First-principles data

formula	symmetry	system	method	remark	result
complex formation in water (C3H5O3⁻ + [Ru(H2O)6]³⁺ ⇌ [Ru(C3H5O3)(H2O)4]²⁺ + 2 H2O)	-	ligand, in any protonation state: L-lactate	r2SCAN-D4/SMD//B3LYP-D4 with no outer waters	the same calculation in ωB97M-V/SMD missed its lab check; the method's mean absolute error on like measurements is 8.8 log units	log10 of the association constant at 25 °C 15.2
metathesis reaction AlCl3 + AlH3 → AlHCl2 + AlH2Cl in the gas phase	-	-	ωB97M-V//ωB97X-D3(BJ)	not checked against measurements	ΔH_rxn at 298 K -18.8 kJ/mol; free enthalpy of reaction Δ_rG at 100 °C and 1 bar -26.7 kJ/mol; free enthalpy of reaction Δ_rG at 200 °C and 1 bar -28.9 kJ/mol; free enthalpy of reaction Δ_rG at 300 °C and 1 bar -31.1 kJ/mol; free enthalpy of reaction Δ_rG at 400 °C and 1 bar -33.4 kJ/mol
bare Ru(0001) surface	-	surface Ru atom (bonded to 9 Ru, and to Zr of the adsorbate; 0.1 Å below the adsorbate-free surface's top heavy atom) beside intact adsorbed ZrCl4, coverage 0.99 per nm²	r2SCAN on r2SCAN+rVV10 geometries	-	ground-state Bader charge of Ru -0.37 e; net Bader charge of the core-ionized ruthenium atom, core-hole charge included -0.63 e
amorphous oxide with a metal composition of In:Ga:Zn = 1:1:4	-	Zn atom (neighbours O at 1.93, 1.97 and 2.03 Å; nearest metal Zn at 2.89 Å; 1.68 Å from the defect) with the most spin in its sphere at an O vacancy (charge +1; the missing O was bonded to 1 In and 3 Zn; nearest metals Zn at 1.7 Å, Zn at 1.9 Å, In at 2.1 Å, Zn at 2.5 Å and Ga at 3.6 Å)	r2SCAN meta-GGA	not checked against measurements; a learned potential made the glass; it may ionize in a larger cell; the isotropic part lacks core polarization; this form is never the stable one in HSE06	⁶⁷Zn Fermi contact coupling constant 233 MHz; ⁶⁷Zn hyperfine coupling A_xx (smallest-magnitude principal value) 223 MHz; ⁶⁷Zn HFC tensor principal value of intermediate magnitude 229 MHz; principal value of A(⁶⁷Zn) with the largest magnitude 248 MHz
the Σ41 (338)[1-10] symmetric tilt grain boundary in bcc W	-	-	LAK + Landauer transport	the same calculation in r2SCAN missed its lab check	Sharvin-corrected specific resistance 1.37 fΩ m²; R̄ 50.5 %; conductance per area from the Landauer formula 0.3687 ×10¹⁵ S/m²
amorphous oxide of In and Zn in the atomic ratio 1:3	-	In atom (bonded to 5 O; 1.98 Å from the defect) at an O vacancy (charge 0; the missing O was bonded to 1 In and 3 Zn; nearest metals Zn at 1.4 Å, Zn at 1.8 Å, In at 2.0 Å, Zn at 2.5 Å and Zn at 3.1 Å)	HSE06 on r2SCAN geometries	such values missed their lab check, which had only other elements; a learned potential made the glass; the structure isn't a minimum in HSE06; the sign means little, as η is near 1	¹¹⁵In quadrupole coupling C_Q (eQV_zz/h) -190 MHz
an isolated pair of neutral S atoms	-	lowest electronic state found	scalar-relativistic r2SCAN	-	highest occupied one-electron energy level at an internuclear separation of 1 Å -3.38 eV; highest occupied one-electron energy level at an internuclear separation of 1.1 Å -3.57 eV; highest occupied one-electron energy level at an internuclear separation of 1.2 Å -3.84 eV; highest occupied one-electron energy level at an internuclear separation of 1.3 Å -4.18 eV; highest occupied one-electron energy level at an internuclear separation of 1.4 Å -4.54 eV; highest occupied one-electron energy level at an internuclear separation of 1.5 Å -4.91 eV
CoSi	P213	free-standing 1 nm diameter [110] nanowire, 46 atoms per repeat, as Co23Si23, 300 K, current along the wire	RPBE on rescaled r2SCAN geometries	not checked against measurements; a lower magnetic state may have been missed	ballistic conductance 2.21 G₀; specific ballistic conductance G_b/A 0.212 ×10¹⁵ S/m²; ballistic conductance per area normalized to the bulk value 2.81; bulk-normalized conductivity (CRTA, same τ as bulk) 1.66; majority-spin fraction of the ballistic conductance 58 %
orthorhombic PdY	Cmcm, orthorhombic	r2SCAN structure, axes a < c < b	r2SCAN + spin-orbit coupling	-	ballistic conductance per unit area across the (001) plane 0.724 ×10¹⁵ S/m²; ballistic conductance per unit area across the (100) plane 0.565 ×10¹⁵ S/m²; ballistic conductance per unit area across the (010) plane 0.403 ×10¹⁵ S/m²; ballistic conductance per unit area across the (110) plane 0.568 ×10¹⁵ S/m²; ballistic conductance per unit area across the (101) plane 0.681 ×10¹⁵ S/m²; ballistic conductance per unit area across the (011) plane 0.682 ×10¹⁵ S/m²
isolated MgO(100) slab of 8 cation planes built from the B1 (Fm-3m) phase	-	in-plane lattice relaxed, with areas as cut, bare	one-shot HSE06 on r2SCAN+rVV10 orbitals and geometries	not checked against measurements; the k-mesh can miss a band edge	electron affinity from the bulk CBM, averaged over both surfaces -0.42 eV
a-HfO2 (6.7 OH/nm²)	-	1-hexyne adsorbed, 1.19 nm² cell	transition-state theory on HSE06-D3(BJ)//r2SCAN+rVV10	not checked against measurements; one patch of a glass that a learned potential made	Arrhenius E_a for molecular desorption at 250 °C 1.03 eV; log10 of the molecular desorption rate constant in s⁻¹ at 150 °C 4.8; log10 of the molecular desorption rate constant in s⁻¹ at 250 °C 7.2; log10 of the molecular desorption rate constant in s⁻¹ at 350 °C 8.8; log10 of the molecular desorption rate constant in s⁻¹ at 450 °C 9.9
surface reaction CH3CH(CH3)NCHCHNC(CH2)CH3* → CH3CH(CH3)NCHCNC(CH2)CH3* + H* on the Ni-terminated δ-Ni2Si(100) surface (axes b < a < c)	-	-	rev-vdW-DF2	not checked against measurements	reaction energy relative to isolated adsorbed species, without coadsorbate interactions 0.28 eV
freestanding (011)-oriented monoclinic ZrO2 (P21/c) thin film with a thickness of 8 cation layers	-	at +3% biaxial strain, bare	HSE06 on r2SCAN+rVV10 geometries	not checked against measurements; the k-mesh can miss a band edge	mean ionization potential (IP) of the top and bottom surfaces 6.95 eV; electron affinity averaged over both surfaces 1.81 eV; calculated E_gap (counting any surface states) 5.14 eV
gas-phase dissociative ionization e⁻ + Mo(iPr)F5 → Mo(iPr)F4 + F⁺ + 2 e⁻	-	-	ωB97M-V//ωB97X-D3(BJ)	not checked against measurements	thermochemical threshold at 0 K 20.69 eV
a-Al2O3 (7.2 OH/nm²)	-	N atom (in C12H31N4W; bonded to C and W; one of 2 alike) of reacted W(NtBu)2(NMe2)2 (turned into C12H31N4W (with H from the slab, on O)), coverage 0.45 per nm²	PBEsol ΔSCF on r2SCAN+rVV10 geometries	not checked against measurements; one small patch, and a learned potential made the glass; the surface is metastable, as it has a lower form; other products may be lower	core-level N 1s binding-energy shift (relative to N bonded to C and W in gaseous W(NtBu)2(NMe2)2) 0.48 eV
N on O's site in amorphous Ga-Zn oxide (Ga:Zn = 2:1)	-	at an O site originally bonded to Ga at 1.86 Å, Ga at 1.92 Å, Ga at 2.02 Å, Fermi level at the conduction band minimum, against ½N2 and ½O2	DD-PBE0	a learned potential made the glass; not checked against measurements, and a related check on crystals missed; one site in one model	E_f (q = -1) 2.67 eV
aqueous Ge(OH)3-OGe(OH)3 + NH3 reaction (Ge–O cleavage, GeO2 cluster model)	-	3 further explicit waters, etchant at 1 mol/L, associative path	PBE0-D3(BJ)/SMD//B3LYP-D4	this method missed its lab check	largest free energy barrier at 25 °C measured from the reactants or any preceding minimum 56.6 kJ/mol; per-bond log10 TST rate (rate in s⁻¹) for 1 M etchant at T = 25 °C 2.9
HfSiO4 (amorphous)	-	one N2 molecule, at one cell's bottleneck, in a ring of 4 Hf, 2 Si and 6 O atoms, centred 1.96 Å from the nearest atom of the undisturbed glass, closest contact N to O 2.51 Å, at the transition state	r2SCAN+rVV10	a learned potential made the glass	harmonic vibrational frequency of the guest's highest mode with the glass atoms frozen 2460 cm⁻¹; 2nd highest harmonic vibrational wavenumber of the guest in the rigid glass 330 cm⁻¹; 3rd largest harmonic wavenumber of the guest species with the host immobilized 320 cm⁻¹; 4th largest harmonic wavenumber of the guest species with the host immobilized 190 cm⁻¹; 5th largest harmonic wavenumber of the guest species with the host immobilized 170 cm⁻¹
ruthenium interstitial in amorphous ZrO2	-	charge +2, Fermi level at mid-gap, mean over cells' lowest sites	r2SCAN meta-GGA	not checked against measurements; a learned potential made the glass	formation energy with μ_Ru = E(bulk Ru) 1.57 eV; formation energy with μ_Ru set to the energy of an isolated Ru atom -4.70 eV
O vacancy filled by one H in amorphous In-Ga-Zn oxide, In:Ga:Zn atomic ratio 1:2:1	-	charge 0, with H bonded to Zn at 1.71 Å, In at 1.98 Å, and 2.72 Å from the nearest O	r2SCAN meta-GGA	a learned potential made the glass	H Bader charge -0.42 e
gaseous SiEt(OMe)3	-	name: ethyltrimethoxysilane	ωB97M-V//ωB97X-D3(BJ)	-	positive-ion energy change on relaxing from the neutral's geometry -0.99 eV
interstitial N at the metastable form of the coincidence interface of Al3Sc(111) with N-terminated wurtzite AlN(000-1)	-	one solute atom per 1.16 nm², matched at 4:13 surface cells, rotated by 13.9°, AlN strained by 3.2% and 3.2%	DFT (PBEsol)	the same calculation in r2SCAN missed its lab check; an idealized interface, with no sites tried inside the AlN; the clean interface may be only metastable; the fracture surfaces are metastable; the conductor would break within itself first	solute-induced change in the work of separation per solute atom in the Rice-Wang model, solute on the Al3Sc side after fracture (negative = embrittling) 0.26 eV
second transition state in the aqueous cleavage of the Zn-O bond of Zn(OH)(H2O)2-OIn(OH)2(H2O) (a cluster model of an oxide of In, Ga, Zn or Sn, such as IGZO or ITO) by H3PO4	-	3 further explicit waters, etchant at 1 mol/L, a path on which the metal first binds the new group; at this point: Zn-O breaks	B3LYP-D4/C-PCM	-	Zn–O_LG distance (LG: leaving group) 3.007 Å; abs(ν_imag) 77 cm⁻¹
a-InGaZnO4 (cooling rate 270 K/ps)	-	O atom (bonded to 3 In and 1 Ga; 2.87 Å from the defect) at interstitial H (charge -1; as a hydroxyl; nearest metals Ga at 2.2 Å, In at 2.6 Å, In at 2.6 Å, Zn at 2.9 Å and In at 3.4 Å)	LAK on r2SCAN geometries	such values missed their lab check; a learned potential made the glass; it may ionize in a larger cell; metals trap two of the electrons, and in HSE06 such forms are almost never as stable as charge +1	¹⁷O quadrupolar coupling constant C_Q -2.04 MHz